First-principles data

According to rVV10, intermetallic Ag2CuAlSn (Fmm2, no. 42) (remark: doubtful: the cell and its end members may not have kept one structure) has an E_mix (ref. Ag2CuSn2 and Ag2CuAl2, both I4/mmm) of 58.58 meV per atom.